bare GaAs(110), surface As atom (bonded to 3 Ga, and to Si of the adsorbate; 0.4 Å below the adsorbate-free surface's top heavy atom) beside reacted SiH2I2 (split into H2ISi (on As) and I (on Ga)), coverage 0.74 per nm² by PBEsol ΔSCF on r2SCAN+rVV10 geometries (remark: its lab check passed, but had no case like this; its calibration, in a metal, may not carry over; other products may be lower) => core-level As 3d5/2 binding energy (from the vacuum level of the adsorbate-free surface, calibrated to one measured line) 46.27 eV